formula, functional, entropy change of the reaction at 298 K and 1 bar [J/(mol K)], zero-point vibrational energy contribution to the heat of reaction [kJ mol⁻¹]
Nb(CH3)3Cl2 + CH3OH → Nb(CH3O)(CH3)2Cl2 + CH4 (gas-phase protonolysis), ωB97X-D3(BJ), -20.6, 2.6
gas-phase ligand-exchange reaction PtF6 + Al(CH3)2Cl → PtClF5 + Al(CH3)2F, ωB97X-D3(BJ), 19.7, -1.8